DFT results

| crystal | space group | case | functional | remark | result |
|---|---|---|---|---|---|
| tetragonal CaZrV2O8 | #119 | Ca on the Zr site (Ca_Zr) | r²SCAN with HSE06 band edges | further charges may be stable | zero-phonon energy for electron capture at a centre of charge -1 2.86 eV; lattice relaxation energy for electron capture by the -1 charge state 0.72 eV; average vibrational quantum for electron capture by a centre of charge -1 70 meV; lower bound on the Huang–Rhys factor S for electron capture in charge state -1 10.4; classical ΔE_b for nonradiative electron capture at charge -1 1.59 eV; emission peak energy for radiative electron capture in charge state -1 2.14 eV |
| tetragonal Ba3InSe4Br | #140 | Ba on the In site (BaIn) | r²SCAN+rVV10 with HSE06 band edges | - | number of unpaired electrons in the +3 charge state 0.00; number of unpaired electrons in the +1 charge state 0.00; number of unpaired electrons in the 0 charge state 1; number of unpaired electrons in the -1 charge state 0.00 |
| triclinic CuV3O8 | #2 | (010) surface plane, VO termination above O | r2SCAN | - | calculated surface gap 0.43 eV |
| C2H6O2 | P212121 | H vacancy, site 4a at 0.12 0.12 0.32 | DD-RSH-CAM | - | (0/1+) donor level above the valence band 5.35 eV; donor ionization energy (0/1+) 5.15 eV; acceptor ionization energy (1-/0) 7.89 eV; (1-/0) acceptor level below the conduction band 2.60 eV |